| Compound | Symmetry | Theory | Result |
|---|---|---|---|
| tetragonal InZnSr6 | No. 139 | r²SCAN | field gradient Vzz (Zn) -1.52 ×10²¹ V/m²; field gradient's asymmetry (Zn) 0.00; quadrupole coupling size (Zn) 4.49 MHz; highest NQR line (Zn) 1.35 MHz; field gradient Vzz (In) 2.04 ×10²¹ V/m²; field gradient's asymmetry (In) 0.00 |
| orthorhombic Ga3Ba4Si | No. 25 | r²SCAN | electrons per atom (filled shells, Ba 5p) 6.0; band centre from the Fermi level (filled shells, Ba 5p) -14.09 eV; electrons per atom (filled shells, Ga 4s) 1.4; band centre from the Fermi level (filled shells, Ga 4s) -5.75 eV; electrons per atom (filled shells, Ga 4p) 2.8; band centre from the Fermi level (filled shells, Ga 4p) -1.63 eV |